Relaxed structures from a DFT study of these cases:
- an O vacancy with added 2 H near the interface of HfO2 on GaN(0001)
- an O vacancy near the interface of HfO2 on GaN(0001)

They can include metastable forms and reference structures, such as a clean host or a free molecule. Learned potentials proposed many of the starting structures, and made any amorphous part.

A periodic cell (Ga75H6Hf36N75O72, charge +3, net moment 1 μB), relaxed in r2SCAN:
264
Lattice="11.4785 0 0 -0.4415 11.47 0 0.3635 -0.1144 23.3649" pbc="T T T"
N 10.297 7.931 0.037
N 1.017 10.347 0.037
N 6.756 0.498 0.078
N 5.819 3.52 0.098
N 2.592 4.135 0.103
N 11.073 4.807 0.127
N 0.663 1.853 0.186
N 9.01 2.709 0.172
N 4.895 6.526 0.239
N 7.026 8.722 0.201
N 4.174 9.446 0.192
N 9.387 11.05 0.242
N 8.054 5.717 0.289
N 1.865 7.112 0.269
N 3.707 1.112 0.368
Ga 8.865 9.172 0.644
Ga 0.565 8.514 0.71
Ga 2.829 10.716 0.749
Ga 8.522 0.944 0.802
Ga 7.579 3.888 0.839
Ga 4.424 4.697 0.751
Ga 9.884 6.175 0.81
Ga 5.862 10.157 0.843
Ga 0.163 0.109 0.875
Ga 5.446 1.752 0.858
Ga 10.767 3.063 0.911
Ga 1.285 5.353 0.924
Ga 2.331 2.345 0.989
Ga 6.686 6.956 0.985
Ga 3.573 7.748 0.984
N 0.524 8.508 2.704
N 8.911 9.247 2.672
N 2.744 10.779 2.741
N 0.097 0.076 2.797
N 8.493 0.862 2.754
N 5.409 1.646 2.798
N 7.596 3.916 2.792
N 4.462 4.678 2.752
N 1.376 5.416 2.847
N 9.807 6.195 2.771
N 5.84 10.079 2.795
N 2.307 2.373 2.888
N 10.699 3.117 2.85
N 6.698 6.961 2.879
N 3.593 7.743 2.887
Ga 6.736 0.373 3.43
Ga 3.648 1.076 3.424
Ga 8.917 2.63 3.437
Ga 5.815 3.435 3.42
Ga 8.05 5.691 3.449
Ga 4.913 6.443 3.447
Ga 1.803 7.225 3.427
Ga 10.232 8.002 3.364
Ga 7.163 8.783 3.4
Ga 4.074 9.541 3.427
Ga 0.987 10.262 3.402
Ga 9.349 11.015 3.378
Ga 0.527 1.847 3.482
Ga 2.729 4.172 3.466
Ga 11.094 4.912 3.469
N 10.214 7.986 5.341
N 6.715 0.342 5.379
N 3.617 1.084 5.379
N 0.505 1.852 5.422
N 8.903 2.623 5.399
N 5.817 3.406 5.377
N 2.712 4.158 5.413
N 11.089 4.913 5.417
N 8.021 5.691 5.402
N 4.917 6.454 5.391
N 1.809 7.21 5.384
N 7.141 8.761 5.362
N 4.054 9.515 5.38
N 0.955 10.264 5.37
N 9.339 11.031 5.351
Ga 11.537 0.059 6.006
Ga 8.474 0.835 6.023
Ga 5.387 1.608 5.985
Ga 2.281 2.354 5.998
Ga 10.66 3.131 6.047
Ga 7.586 3.904 6.019
Ga 4.487 4.672 5.999
Ga 1.373 5.429 6.025
Ga 9.784 6.214 6.02
Ga 6.686 6.983 5.995
Ga 3.582 7.731 5.989
Ga 0.487 8.483 6.004
Ga 8.899 9.256 6.011
Ga 5.818 10.027 6.003
Ga 2.723 10.77 6.002
N 5.381 1.592 7.939
N 4.477 4.663 7.941
N 11.521 0.063 7.977
N 8.46 0.829 7.997
N 2.263 2.338 7.96
N 10.654 3.123 8.028
N 7.586 3.901 7.993
N 1.355 5.405 7.995
N 9.771 6.203 7.983
N 6.66 6.992 7.96
N 3.558 7.718 7.953
N 0.468 8.463 7.968
N 8.883 9.258 7.979
N 5.795 10.023 7.963
N 2.71 10.757 7.964
Ga 3.618 1.076 8.527
Ga 5.795 3.382 8.528
Ga 2.715 4.131 8.521
Ga 0.928 10.247 8.546
Ga 6.691 0.317 8.602
Ga 0.5 1.833 8.603
Ga 8.892 2.6 8.63
Ga 11.057 4.918 8.642
Ga 7.992 5.728 8.562
Ga 4.89 6.455 8.558
Ga 1.8 7.197 8.584
Ga 10.179 7.981 8.642
Ga 7.117 8.773 8.623
Ga 4.046 9.482 8.585
Ga 9.327 11.02 8.651
N 3.641 1.065 10.489
N 5.785 3.381 10.476
N 2.733 4.09 10.47
N 7.95 5.767 10.513
N 4.841 6.446 10.518
N 0.925 10.218 10.491
N 6.685 0.32 10.582
N 0.523 1.809 10.629
N 1.763 7.148 10.572
N 10.148 7.983 10.612
N 7.09 8.81 10.588
N 4.033 9.461 10.563
N 9.329 11.031 10.634
N 8.868 2.6 10.662
N 11.028 4.909 10.663
Ga 2.331 2.321 11.047
Ga 7.54 3.975 10.978
Ga 2.692 10.747 11.014
Ga 5.379 1.614 11.099
Ga 4.474 4.652 11.077
Ga 1.391 5.31 11.067
Ga 6.599 7.039 11.104
Ga 0.445 8.466 11.115
Ga 11.555 -0.019 11.2
Ga 3.516 7.698 11.177
Ga 8.433 0.781 11.258
Ga 10.657 3.096 11.265
Ga 9.671 6.228 11.291
Ga 5.754 10.045 11.271
Ga 8.842 9.252 11.362
O 7.316 4.186 12.825
O 2.578 10.928 12.83
O 1.767 5.05 12.914
O 6.141 7.189 12.916
H 8.749 9.372 12.918
O 5.469 1.687 13.033
O 2.518 2.288 12.996
O 4.54 4.55 12.976
O 0.567 8.46 13.01
O 9.329 6.325 13.108
O 3.215 7.8 13.075
O -0.099 11.345 13.079
O 8.197 0.76 13.217
O 5.532 10.231 13.176
Hf 7.185 2.523 13.874
Hf 1.408 6.817 13.883
Hf 0.798 1.583 13.981
Hf 6.175 5.514 14.022
Hf 4.025 0.626 14.13
H 9.796 3.503 14.06
Hf 3.081 3.936 14.166
Hf 4.83 8.45 14.216
Hf 1.347 9.917 14.296
H 9.782 1.092 14.494
O 9.132 3.736 14.733
Hf 6.969 10.967 14.752
O 11.39 5.761 14.883
O 4.729 6.497 14.903
O 6.739 8.915 14.936
O 2.075 0.531 15.023
Hf 9.38 6.051 15.013
O 3.365 10.138 15.002
O 10.465 1.422 15.115
O 6.159 3.613 15.16
O 1.356 3.106 15.261
O 2.471 5.571 15.302
O 5.569 0.379 15.513
O 3.893 2.4 15.507
O 7.377 6.148 15.527
O 1.52 8.045 15.462
O 7.739 1.541 15.662
O -0.036 9.982 15.727
O 8.627 10.484 15.788
O 9.613 7.757 16.148
O 4.386 8.407 16.316
Hf 0.818 4.748 16.446
Hf 7.792 8.63 16.619
Hf 9.114 2.804 16.744
Hf 3.657 6.611 16.672
Hf 10.274 11.311 16.697
Hf 5.751 2.15 16.804
Hf 4.287 10.372 16.936
O 9.114 4.973 16.98
O 4.95 5.207 17.146
Hf 0.061 8.346 17.147
O 6.352 10.15 17.056
Hf 2.446 2.047 17.189
O 0.692 1.089 17.324
O 11.072 3.522 17.413
O 2.44 4.272 17.503
O 7.314 3.196 17.562
Hf 7.003 5.287 17.61
O 0.245 6.287 17.587
O 3.452 0.345 17.698
O 9.684 1.225 17.896
O 6.973 7.331 17.941
O 1.757 8.752 18.029
O 10.621 9.96 18.132
O 5.934 0.667 18.251
O 4.319 2.667 18.274
O 8.207 9.427 18.638
O 3.432 6.639 18.725
Hf 10.179 5.393 18.789
O 4.468 9.591 18.787
Hf 11.343 2.065 19.104
Hf 3.863 4.642 19.052
O 1.848 2.364 19.167
O 8.241 5.581 19.243
O 10.127 7.46 19.18
Hf 6.417 10.411 19.16
O 5.913 4.68 19.274
O 9.961 3.525 19.586
Hf 2.887 8.576 19.616
Hf 4.322 0.949 19.714
Hf 7.95 7.525 19.82
Hf 9.668 10.256 19.926
O 11.353 0.395 20.284
O 2.578 10.497 20.335
O 8.373 0.006 20.358
O 6.445 8.813 20.44
O 2.036 4.707 20.547
O 5.31 11.35 20.707
O 5.53 2.341 20.759
O 1.45 7.399 20.797
O 11.424 9.57 20.887
O 10.282 5.675 21.018
O 4.35 4.897 21.145
O 9.099 8.685 21.116
O 11.52 2.725 21.215
Hf 6.289 4.364 21.197
Hf 10.933 7.617 21.246
O 4.002 7.706 21.173
O 2.875 1.373 21.26
O 7.984 3.146 21.263
O 6.935 6.419 21.335
Hf 7.12 1.197 21.45
Hf 1.104 11.114 21.422
Hf 1.911 3.064 21.681
Hf 9.921 3.783 21.673
Hf 2.828 6.205 21.745
Hf 5.769 8.019 22.139
H 9.756 11.037 22.592
H 4.002 1.097 22.72
H 8.267 5.837 22.667

A periodic cell (Ga75H6Hf36N75O72, charge +3, net moment 1 μB), relaxed in r2SCAN:
264
Lattice="11.4785 0 0 -0.4415 11.47 0 0.3635 -0.1144 23.3649" pbc="T T T"
N 6.737 0.485 0.081
N 5.785 3.503 0.096
N 2.571 4.117 0.092
N 11.02 4.792 0.14
N 10.282 7.922 0.056
N 1.009 10.334 0.055
N 0.642 1.825 0.171
N 8.974 2.689 0.155
N 4.866 6.492 0.202
N 1.837 7.095 0.247
N 7.009 8.705 0.19
N 4.15 9.422 0.175
N 8.026 5.706 0.278
N 9.369 11.034 0.253
N 3.688 1.093 0.368
Ga 0.554 8.505 0.718
Ga 8.845 9.16 0.652
Ga 8.502 0.926 0.806
Ga 7.552 3.875 0.828
Ga 4.387 4.675 0.76
Ga 9.852 6.165 0.819
Ga 5.843 10.138 0.829
Ga 2.816 10.7 0.755
Ga 0.148 0.091 0.883
Ga 5.422 1.733 0.859
Ga 10.743 3.036 0.893
Ga 1.253 5.332 0.899
Ga 2.305 2.332 0.965
Ga 6.657 6.941 0.966
Ga 3.547 7.72 0.962
N 0.512 8.496 2.708
N 8.895 9.237 2.676
N 2.734 10.766 2.744
N 0.083 0.063 2.805
N 8.477 0.85 2.756
N 5.394 1.636 2.796
N 10.682 3.102 2.839
N 7.578 3.907 2.783
N 4.444 4.668 2.752
N 1.358 5.403 2.829
N 9.786 6.188 2.776
N 5.823 10.066 2.784
N 2.29 2.362 2.874
N 6.677 6.95 2.865
N 3.578 7.728 2.869
Ga 6.718 0.36 3.425
Ga 3.631 1.069 3.417
Ga 8.901 2.623 3.429
Ga 5.801 3.425 3.416
Ga 8.029 5.682 3.444
Ga 4.897 6.434 3.442
Ga 1.791 7.208 3.42
Ga 10.219 7.992 3.365
Ga 7.145 8.77 3.392
Ga 4.061 9.525 3.422
Ga 0.977 10.251 3.403
Ga 9.335 11.006 3.381
Ga 0.514 1.838 3.476
Ga 2.708 4.159 3.456
Ga 11.078 4.899 3.457
N 10.208 7.98 5.341
N 6.704 0.335 5.374
N 3.609 1.078 5.373
N 0.498 1.846 5.421
N 8.894 2.621 5.391
N 5.809 3.4 5.373
N 2.703 4.151 5.406
N 11.081 4.907 5.408
N 8.011 5.687 5.398
N 4.908 6.45 5.387
N 1.804 7.202 5.379
N 7.131 8.755 5.356
N 4.047 9.506 5.377
N 0.95 10.257 5.372
N 9.33 11.025 5.356
Ga 11.532 0.052 6.003
Ga 8.461 0.835 6.013
Ga 5.377 1.603 5.981
Ga 2.277 2.348 5.994
Ga 10.65 3.126 6.039
Ga 7.578 3.9 6.016
Ga 4.479 4.667 5.992
Ga 1.366 5.423 6.021
Ga 9.777 6.207 6.015
Ga 6.678 6.979 5.991
Ga 3.573 7.725 5.991
Ga 0.483 8.474 6
Ga 8.89 9.246 6.005
Ga 5.811 10.022 6.002
Ga 2.718 10.766 5.999
N 5.378 1.592 7.936
N 4.479 4.664 7.934
N 11.522 0.058 7.981
N 8.451 0.841 7.986
N 2.271 2.335 7.958
N 10.652 3.122 8.021
N 7.585 3.903 7.99
N 1.356 5.405 7.992
N 9.775 6.202 7.98
N 6.66 6.993 7.955
N 3.557 7.719 7.957
N 0.471 8.458 7.965
N 8.881 9.248 7.977
N 5.797 10.025 7.964
N 2.709 10.758 7.961
Ga 3.624 1.072 8.541
Ga 5.795 3.38 8.53
Ga 2.719 4.131 8.514
Ga 0.935 10.236 8.54
Ga 6.687 0.325 8.605
Ga 0.505 1.84 8.58
Ga 8.891 2.608 8.635
Ga 11.059 4.915 8.64
Ga 7.993 5.729 8.557
Ga 4.893 6.455 8.553
Ga 1.799 7.195 8.59
Ga 10.188 7.978 8.644
Ga 7.115 8.771 8.623
Ga 4.044 9.488 8.585
Ga 9.307 11.023 8.614
N 3.659 1.058 10.506
N 5.79 3.387 10.475
N 2.743 4.092 10.461
N 7.964 5.778 10.503
N 4.857 6.452 10.51
N 0.927 10.212 10.5
N 6.693 0.336 10.58
N 0.541 1.814 10.614
N 1.769 7.153 10.584
N 10.17 7.985 10.622
N 7.095 8.815 10.599
N 4.036 9.48 10.56
N 9.304 11.042 10.593
N 8.874 2.619 10.672
N 11.041 4.904 10.655
Ga 2.352 2.324 11.034
Ga 7.536 3.993 10.988
Ga 11.536 0.001 11.05
Ga 4.483 4.66 11.07
Ga 1.4 5.307 11.063
Ga 6.611 7.035 11.114
Ga 2.692 10.748 11.051
Ga 5.399 1.631 11.151
Ga 3.536 7.708 11.162
Ga 0.461 8.465 11.168
Ga 8.428 0.807 11.259
Ga 10.669 3.1 11.299
Ga 9.687 6.218 11.288
Ga 8.853 9.256 11.323
Ga 5.759 10.066 11.266
O 7.282 4.268 12.817
O 1.793 5.031 12.905
O 6.166 7.191 12.926
H 8.873 9.446 12.891
O 2.457 10.947 12.865
O 2.542 2.268 12.991
O 4.527 4.579 12.966
O 3.267 7.848 13.029
O 11.085 11.314 13.042
O 5.498 1.695 13.052
O 9.378 6.287 13.101
O 0.609 8.466 13.088
O 8.251 0.799 13.235
O 5.522 10.281 13.164
H 10.283 10.809 13.269
Hf 1.471 6.78 13.878
Hf 0.822 1.623 13.99
Hf 7.457 2.651 13.959
Hf 4.071 0.657 14.087
Hf 6.138 5.517 14.057
Hf 3.124 3.913 14.169
Hf 4.888 8.481 14.187
Hf 1.491 9.809 14.445
H 9.809 1.147 14.52
O 9.029 3.71 14.823
Hf 7.001 11.015 14.788
O 11.433 5.84 14.926
O 4.689 6.548 14.883
O 6.806 8.955 14.881
O 1.996 0.47 15.001
Hf 9.386 5.899 14.986
O 3.451 10.177 15.01
O 10.525 1.401 15.136
O 6.126 3.598 15.13
O 1.309 3.1 15.201
O 2.503 5.498 15.306
O 1.909 7.971 15.431
O 5.585 0.412 15.513
O 3.851 2.346 15.501
O 7.387 6.18 15.531
O 7.758 1.517 15.722
O 0.033 9.831 15.817
O 8.709 10.486 15.753
O 9.627 7.687 16.195
O 4.535 8.475 16.316
Hf 0.836 4.736 16.441
Hf 3.574 6.803 16.615
Hf 7.825 8.611 16.576
Hf 9.151 2.849 16.743
Hf 10.351 11.303 16.703
Hf 5.8 2.163 16.769
Hf 4.363 10.433 16.946
O 9.165 4.995 17.019
O 6.438 10.203 17.023
O 4.945 5.32 17.123
Hf 2.482 2.042 17.245
O 0.747 1.084 17.384
O 11.102 3.512 17.43
Hf 11.402 8.276 17.366
O 7.328 3.242 17.536
O 2.449 4.188 17.471
Hf 7.024 5.335 17.595
O 0.317 6.232 17.641
O 3.461 0.332 17.75
O 9.738 1.196 17.893
O 6.972 7.377 17.935
O 1.759 8.695 17.986
O 5.95 0.66 18.233
O 4.36 2.661 18.249
O 10.634 10.004 18.203
O 3.378 6.652 18.658
O 8.236 9.431 18.653
Hf 10.217 5.391 18.812
O 4.509 9.612 18.781
Hf 3.953 4.681 18.881
Hf 11.34 2.075 19.129
O 10.248 7.513 19.118
O 8.278 5.649 19.211
Hf 6.457 10.431 19.151
O 1.85 2.445 19.251
O 5.959 4.709 19.264
O 9.949 3.535 19.597
Hf 2.896 8.589 19.588
Hf 4.345 0.936 19.734
Hf 7.937 7.549 19.822
Hf 9.666 10.295 19.97
O 11.39 0.406 20.297
O 2.575 10.485 20.338
O 8.393 0.038 20.377
O 6.456 8.843 20.45
O 1.694 4.848 20.721
O 5.345 11.36 20.711
O 5.551 2.339 20.753
O 1.466 7.518 20.804
O 4.176 4.736 20.996
O 10.222 5.727 21.016
O 11.38 9.608 20.973
O 4.031 7.644 21.084
O 9.109 8.653 21.101
O 11.483 2.713 21.245
Hf 6.201 4.351 21.214
O 2.907 1.364 21.254
O 7.944 3.218 21.271
O 6.878 6.411 21.301
Hf 10.948 7.638 21.282
Hf 1.123 11.133 21.447
Hf 7.136 1.226 21.469
Hf 1.9 3.095 21.611
Hf 9.907 3.815 21.685
Hf 2.777 6.201 21.706
Hf 5.739 8.011 22.113
H 9.756 11.024 22.605
H 3.981 1.08 22.719
H 8.247 5.823 22.655

A periodic cell (Ga75H6Hf36N75O72, charge +3, net moment 1 μB), relaxed in r2SCAN:
264
Lattice="11.4785 0 0 -0.4415 11.47 0 0.3635 -0.1144 23.3649" pbc="T T T"
N 10.299 7.941 0.031
N 1.018 10.349 0.034
N 6.764 0.502 0.071
N 5.82 3.534 0.098
N 2.593 4.148 0.073
N 11.067 4.819 0.125
N 0.664 1.859 0.182
N 9.009 2.719 0.179
N 4.894 6.534 0.233
N 7.03 8.728 0.192
N 4.176 9.453 0.185
N 9.391 11.058 0.234
N 8.055 5.725 0.281
N 1.868 7.119 0.269
N 3.712 1.12 0.362
Ga 8.867 9.182 0.636
Ga 4.421 4.706 0.743
Ga 0.57 8.517 0.705
Ga 2.834 10.724 0.74
Ga 8.527 0.951 0.798
Ga 5.451 1.761 0.844
Ga 7.579 3.897 0.838
Ga 9.883 6.186 0.805
Ga 5.866 10.161 0.834
Ga 0.167 0.119 0.869
Ga 10.773 3.07 0.902
Ga 1.285 5.355 0.912
Ga 2.334 2.363 0.963
Ga 6.684 6.965 0.975
Ga 3.576 7.757 0.977
N 4.466 4.687 2.746
N 0.531 8.513 2.7
N 8.916 9.255 2.667
N 2.752 10.785 2.733
N 0.104 0.081 2.794
N 8.499 0.868 2.751
N 5.418 1.653 2.788
N 10.706 3.124 2.845
N 7.6 3.925 2.791
N 1.383 5.42 2.837
N 9.81 6.203 2.766
N 5.845 10.086 2.788
N 2.315 2.382 2.871
N 6.702 6.968 2.872
N 3.6 7.75 2.883
Ga 6.74 0.38 3.422
Ga 3.654 1.085 3.409
Ga 8.923 2.639 3.427
Ga 5.818 3.442 3.412
Ga 8.054 5.7 3.443
Ga 4.918 6.45 3.442
Ga 1.812 7.228 3.418
Ga 10.238 8.008 3.355
Ga 7.167 8.789 3.39
Ga 4.08 9.548 3.421
Ga 0.997 10.268 3.393
Ga 9.356 11.022 3.371
Ga 0.538 1.855 3.467
Ga 2.735 4.177 3.457
Ga 11.101 4.919 3.458
N 10.224 7.99 5.333
N 9.348 11.037 5.349
N 6.721 0.347 5.375
N 3.628 1.089 5.367
N 0.519 1.858 5.412
N 8.912 2.631 5.392
N 5.824 3.411 5.372
N 2.722 4.162 5.405
N 11.1 4.92 5.407
N 8.028 5.699 5.397
N 4.926 6.459 5.389
N 1.822 7.213 5.377
N 7.147 8.767 5.355
N 4.066 9.52 5.377
N 0.971 10.268 5.364
Ga 11.553 0.064 5.988
Ga 8.478 0.845 6.009
Ga 5.393 1.614 5.98
Ga 2.297 2.358 5.988
Ga 10.672 3.137 6.028
Ga 7.591 3.911 6.009
Ga 4.495 4.677 5.996
Ga 1.386 5.433 6.018
Ga 9.794 6.217 6.01
Ga 6.693 6.99 5.99
Ga 3.592 7.737 5.987
Ga 0.5 8.485 5.99
Ga 8.906 9.255 5.994
Ga 5.828 10.032 6
Ga 2.738 10.778 5.998
N 5.39 1.596 7.937
N 4.489 4.667 7.94
N 11.543 0.065 7.964
N 8.464 0.843 7.991
N 2.286 2.34 7.951
N 10.671 3.127 8.01
N 7.592 3.909 7.984
N 1.371 5.407 7.989
N 9.785 6.202 7.973
N 6.67 7 7.958
N 3.572 7.726 7.954
N 0.485 8.462 7.954
N 8.892 9.25 7.965
N 5.81 10.027 7.968
N 2.732 10.764 7.965
Ga 3.634 1.083 8.547
Ga 5.804 3.382 8.533
Ga 2.728 4.131 8.524
Ga 0.953 10.24 8.524
Ga 6.692 0.324 8.599
Ga 0.524 1.845 8.574
Ga 8.907 2.623 8.606
Ga 11.075 4.92 8.633
Ga 8.002 5.734 8.553
Ga 4.9 6.458 8.556
Ga 1.815 7.198 8.58
Ga 10.199 7.979 8.625
Ga 7.129 8.776 8.626
Ga 4.061 9.487 8.596
Ga 9.336 11.019 8.588
N 3.667 1.067 10.513
N 5.794 3.378 10.48
N 2.742 4.085 10.471
N 7.963 5.775 10.499
N 4.853 6.449 10.514
N 0.946 10.21 10.477
N 6.698 0.326 10.594
N 0.552 1.813 10.6
N 8.889 2.629 10.649
N 11.047 4.902 10.65
N 1.778 7.15 10.567
N 10.174 7.977 10.595
N 7.109 8.815 10.606
N 4.055 9.468 10.583
N 9.339 11.03 10.57
Ga 11.57 0 11.047
Ga 7.539 3.991 10.986
Ga 2.708 10.749 11.035
Ga 8.458 0.81 11.124
Ga 2.353 2.321 11.088
Ga 4.482 4.654 11.076
Ga 1.406 5.311 11.066
Ga 6.609 7.035 11.111
Ga 0.466 8.46 11.127
Ga 5.402 1.626 11.165
Ga 3.529 7.698 11.186
Ga 10.688 3.096 11.277
Ga 9.69 6.217 11.274
Ga 8.874 9.247 11.317
Ga 5.775 10.052 11.307
O 7.252 4.251 12.81
O 2.473 10.946 12.839
O 1.751 5.048 12.915
O 6.115 7.193 12.912
H 8.925 9.432 12.881
O 2.514 2.274 13.025
O 4.503 4.566 12.97
O 0.561 8.46 13.029
O 11.139 11.268 13.03
O 5.529 1.649 13.082
O 9.363 6.279 13.083
O 3.2 7.818 13.071
O 8.333 0.761 13.199
O 5.549 10.248 13.217
H 10.35 10.738 13.25
H 9.213 0.877 13.621
Hf 1.373 6.79 13.901
Hf 7.327 2.646 13.981
Hf 6.125 5.526 14.033
Hf 3.969 0.68 14.12
Hf 0.637 1.668 14.104
Hf 3.073 3.921 14.171
Hf 4.813 8.453 14.214
Hf 1.395 9.858 14.365
O 8.963 3.686 14.786
O 11.384 5.759 14.916
O 4.687 6.514 14.906
O 6.733 8.85 14.933
O 1.953 0.495 14.972
Hf 9.35 5.85 14.964
O 3.355 10.158 14.999
Hf 6.856 10.921 14.953
O 6.074 3.611 15.139
O 10.491 1.409 15.18
O 1.316 3.132 15.247
O 2.459 5.548 15.316
O 3.815 2.382 15.534
O 7.365 6.144 15.53
O 1.588 8.018 15.475
O 5.451 0.401 15.574
O 7.67 1.472 15.684
O -0.08 9.915 15.702
O 8.617 10.425 15.779
O 9.615 7.647 16.143
O 4.372 8.431 16.312
Hf 0.817 4.756 16.48
Hf 7.837 8.533 16.572
Hf 10.265 11.36 16.631
Hf 9.153 2.804 16.67
Hf 3.621 6.652 16.671
Hf 5.726 2.153 16.814
O 9.138 4.956 17.009
O 6.333 10.183 16.962
Hf 4.225 10.388 16.958
O 4.934 5.237 17.159
Hf -0.003 8.331 17.184
Hf 2.425 2.054 17.283
O 0.714 1.05 17.414
O 11.086 3.5 17.426
O 7.319 3.19 17.5
O 2.435 4.244 17.524
Hf 7.008 5.268 17.61
O 0.277 6.277 17.632
O 3.412 0.336 17.77
O 9.683 1.186 17.896
O 6.961 7.317 17.935
O 1.743 8.754 18.016
O 10.608 9.966 18.104
O 5.92 0.654 18.255
O 4.302 2.652 18.311
O 8.189 9.408 18.594
O 3.419 6.65 18.721
Hf 10.18 5.385 18.794
O 4.48 9.572 18.778
Hf 3.884 4.658 19.038
Hf 11.293 2.039 19.124
O 10.138 7.474 19.141
Hf 6.423 10.399 19.125
O 8.239 5.583 19.244
O 1.799 2.398 19.253
O 5.932 4.63 19.265
O 9.95 3.528 19.602
Hf 2.867 8.564 19.611
Hf 4.337 0.913 19.751
Hf 7.946 7.525 19.804
Hf 9.674 10.248 19.884
O 8.373 -0.011 20.322
O 11.33 0.386 20.325
O 6.452 8.816 20.427
O 2.599 10.48 20.352
O 2.036 4.729 20.54
O 5.334 11.317 20.707
O 5.54 2.313 20.786
O 1.456 7.396 20.803
O -0.037 9.557 20.84
O 10.27 5.693 21.012
O 4.361 4.899 21.124
O 9.106 8.684 21.09
O 11.49 2.722 21.239
Hf 6.293 4.351 21.199
Hf 10.936 7.622 21.243
O 4.005 7.7 21.164
O 2.879 1.346 21.263
O 7.986 3.135 21.269
O 6.926 6.417 21.325
Hf 7.14 1.176 21.438
Hf 1.105 11.097 21.419
Hf 1.896 3.052 21.612
Hf 9.911 3.8 21.684
Hf 2.838 6.195 21.75
Hf 5.767 8.023 22.122
H 9.762 11.047 22.585
H 4.005 1.103 22.714
H 8.263 5.848 22.66
